Simulation summary

DFT (PBEsol) run on Hf₃InN₂ (P6₃/mmc), dilute-limit Cl incorporation finished: solution energy of Cl on the N site = 0.51 eV, solution energy of Cl on the N site at saturation = 2.90 eV, change in supercell volume on replacing one nitrogen atom with chlorine = 10.9 Å3
DFT-LDA run on AlHf₂N MAX phase, dilute-limit Cl incorporation finished: solution energy of Cl on the N site = 0.46 eV, solution energy of Cl on the N site at saturation = 3.04 eV, change in supercell volume on replacing one nitrogen atom with chlorine = 8.6 Å3
r2SCAN meta-GGA run on ScHf3N4 (Pm-3m), dilute Cl solute finished: solution energy of Cl on the N site = 1.36 eV, solution energy of Cl on the N site at saturation = 4.24 eV, change in supercell volume on replacing one nitrogen atom with chlorine = 10.9 Å3